hydroxylated anatase TiO2 (001) facet with 4.7 singly coordinated OH groups per nm², surface O atom (bonded to H and Ti, and to Al of the adsorbate; donating an H bond to O; 0.1 Å below the adsorbate-free surface's top heavy atom) beside the adsorbed product of the step O-H* + AlMe2(OiPr) → O-AlMe(OiPr)* + CH4, coverage 0.78 per nm² by r2SCAN on r2SCAN+rVV10 geometries (remark: the real surface's full reconstruction is left out; the product may have lower forms) -> atoms-in-molecules (AIM) charge on O in the ground state -1.41 e, Bader charge of O with the core hole (hole charge included) -0.89 e
cubic Mo (Im-3m), cleavage fracture along a (100) sheet of H_i defects, 5.03 H per nm² or 1 per 2 primitive cells of the plane, neutral cell, cut between atomic planes 1.58 Å apart by DFT-r2SCAN (remark: r2SCAN probably overstates the clean faces' magnetism) -> rigid-body separation energy E_sep at a crack opening of 0.25 Å 0.351 J/m^2, rigid-body separation energy E_sep at a crack opening of 0.45 Å 0.953 J/m^2, rigid-body separation energy E_sep at a crack opening of 0.65 Å 1.671 J/m^2, rigid-body separation energy E_sep at a crack opening of 0.9 Å 2.575 J/m^2, rigid-body separation energy E_sep at a crack opening of 1.4 Å 4.109 J/m^2, rigid-body separation energy E_sep at a crack opening of 2.2 Å 5.456 J/m^2